Simulation summary

We ran DFT (r2SCAN) on dilute-limit Co incorporation in C40 tantalum disilicide and found that its E_sol(Co_Si) is 0.86 eV, its solution energy of Co on the Si site at saturation is 1.73 eV, its misfit volume of substitutional cobalt on the silicon sublattice is 0.6 Å3 and its E_b(Co_Si–vacancy) is -0.31 eV.